{"compound": "α-cristobalite SiO2(101) with 4.9 single silanols per nm²", "system": "band of the O-H stretch of weakly hydrogen-bonded OH bonded to Hf and Si (mixed with the O-H stretch of hydrogen-bonded OH bonded to Si; one mode per cell) at the reacting site after the step O-HfCl3* + HCOOH → O-HfCl2(O2CH)* + HCl (earlier: HfCl4 binds at O-H and loses Cl as HCl), 1.6 nm² cell", "method": "r²SCAN+rVV10", "remark": "such values missed their lab check in r2SCAN+rVV10; the product may have lower forms; rough for a hydrogen-bonded group", "anharmonic wavenumber (Morse estimate) [cm-1]": 3406}